aqueous conversion of [CuF2(H2O)4] (octahedral, doublet) to [CuF2(H2O)3] (square pyramidal, doublet), balanced with H2O(l)
functional: r2SCAN-D4/SMD//B3LYP-D4 with no outer waters
remark: not checked against measurements
change in standard Gibbs free energy at 25 °C: -4.5 kJ mol⁻¹

HfO₂(1̄11) (monoclinic, hydroxylated, 2.3 terminal OH nm⁻² + 2.3 bridging OH nm⁻²), O atom (in Cl2HHfO; bonded to H and Hf, and to Hf of the surface) of the adsorbed product of the step O-HfCl3* + H2O → O-HfCl2(OH)* + HCl (earlier: HfCl4 binds at O-H and loses Cl as HCl), areal coverage of 0.76 per square nanometer
functional: HSE06 ΔSCF on r2SCAN+rVV10 geometries
remark: not checked against measurements; the product may have lower forms
O 1s BE shift from O with 2 bonded H neighbors in H₂O vapor: -2.99 eV

amorphous mixed oxide of indium, gallium and zinc in the atomic proportions 1:3:6, O atom (of a hydroxyl; neighbours Ga at 1.85 Å (which has 5 O), Ga at 2.04 Å (5 O); H at 0.982 Å; 0.98 Å from the defect) at interstitial H (charge +1; as a hydroxyl; nearest metals Zn at 2.4 Å, Ga at 2.4 Å, Ga at 2.5 Å, Ga at 2.5 Å and Zn at 2.6 Å), broadened by 1 eV, energy scale aligned to the experimental peak of ZnO
functional: LAK with a full core hole on r2SCAN geometries
remark: not checked against measurements; a learned potential made the glass; includes a lasting rearrangement of the glass
O K-edge XANES peak cross-section (only peak): 1.47 Mb

amorphous In-Ga-Zn oxide (In:Ga:Zn = 1:3:2), Ga atom (bonded to 5 O; 3.17 Å from the defect) at an O vacancy holding one H (charge -1; as H on metal; the missing O was bonded to 3 Ga; nearest metals Ga at 1.6 Å, Ga at 1.8 Å, Ga at 2.1 Å, Ga at 3.4 Å and Ga at 3.6 Å)
functional: LAK on r2SCAN geometries
remark: such values missed their lab check; a learned potential made the glass; metals trap two of the electrons, and in HSE06 such forms are almost never as stable as charge +1
C_Q (e²qQ/h) of ⁷¹Ga: -24.9 MHz

interstitial oxygen in amorphous InGaZnO₄, peroxide-type site, coordination in charge state 0: O_a (Ga 1.94 Å, In 2.21 Å), O_b (In 2.10 Å, Zn 2.17 Å)
functional: DD-PBE0
remark: a learned potential made the glass; not checked against measurements, and a related check on crystals missed; a single hole may be bound too weakly; one site in one model
effective correlation energy U: -0.80 eV

MoCl₄ on Zn-precovered Mo(110) (14.3 Zn/nm²), slab area 1.12 × 10⁻¹⁴ cm² per cell
functional: rev-vdW-DF2
remark: this method missed its lab check on clean surfaces; an adsorbed state may be short-lived; it may split as it lands
adsorption energy difference from the bare surface (positive if weaker): 3.64 eV

hydrolytic cleavage of the gallium–arsenic bond of the GaAs model compound Ga(OH)₂(H₂O)-AsH₂ by H₃O⁺ in aqueous acid, no further explicit waters, etchant at 1 mol/L, hydrolysis
functional: r2SCAN-D4/SMD//B3LYP-D4
remark: this method missed its lab check; the change with temperature is unreliable; the metal has fewer neighbors than in many solids, so may react far more easily than its film; the metal may hold too few waters; with so few waters the separated reactants lie too high, so the etchant seems too reactive; ωB97M-V's barriers on metals are below measured ones
log10(k_Eyring/s⁻¹) per bond at 80 °C with 1 mol/L etchant: 3.1
log10(k_Eyring/s⁻¹) per bond at 160 °C with 1 mol/L etchant: 5.0

interstitial H at the Σ5 (210)[001] symmetric tilt grain boundary in CsCl-type RuAl, one solute atom per 1.19 nm²
functional: RPBE
remark: not checked against measurements
E_seg,min (bulk interstitial reference in RuAl, negative = bound): -0.40 eV

interstitial N in a stack of orthorhombic Hf0.5Zr0.5O2 between W(001) electrodes with 6.0 more O per nm², in the outermost atomic layer of the electrode at interface 1, areal density 7.5×10¹³ cm⁻²
functional: HSE06
remark: one site in one model; only its sign was checked against measurements
ΔSBH for electrons (positive = increase in effective work function): 0.01 eV

amorphous In-Ga-Zn oxide (In:Ga:Zn = 1:1:2), O atom (bonded to 2 In and 2 Zn; 2.94 Å from the defect) at interstitial H (charge -1; as a hydroxyl; nearest metals Zn at 2.3 Å, Zn at 2.5 Å, Zn at 2.6 Å, In at 2.9 Å and Zn at 2.9 Å)
functional: r2SCAN
remark: not checked against measurements; a learned potential made the glass; it may ionize in a larger cell; metals trap two of the electrons, and in HSE06 such forms are almost never as stable as charge +1; includes a lasting rearrangement of the glass; without the cell's charged background, about 0.2 eV higher per unit of positive charge; with the core hole its sign may differ
initial-state oxygen 1s core-electron binding energy minus its mean value in the film without defects: 0.41 eV
initial-state O 1s core-level binding energy shift relative to the same atom in the defect-free structure: -0.09 eV

α-quartz SiO2(0001) with 9.7 geminal silanols per nm², etch step (*O)SiF3 + CF4(g) → *OCF3 + SiF4(g) (CF4 breaking the last Si-O back bond; once the site has reacted with 1 HF), 1.44 nm² cell
functional: HSE06-D3(BJ)//r2SCAN+rVV10
computed energy gap E_g of the thin slab with its surface states prior to the reaction: 7.45 eV
slab valence band maximum (VBM) including surface states, relative to vacuum, before reaction: -9.12 eV
vacuum-aligned LUMO level of the starting slab: -1.67 eV
computed thin-slab band gap including surface states after the reaction step and removal of any gaseous product: 7.45 eV
vacuum-referenced energy of the slab's highest occupied state after reaction and desorption of any volatile product: -8.97 eV
lowest unoccupied energy level of the slab relative to vacuum after the reaction step and removal of any gaseous product: -1.51 eV

monoclinic Hf₀.₅Zr₀.₅O₂, space group P21/c, doped with manganese (9.38% of cation sites) and containing 4.69% compensating oxygen vacancies, fully relaxed, single Zr₁₅Hf₁₄Mn₃O₆₁ SQS
functional: HSE06 on r2SCAN+rVV10 geometries
remark: not checked against measurements
computed VBM–CBM gap (counting any defect levels): 3.29 eV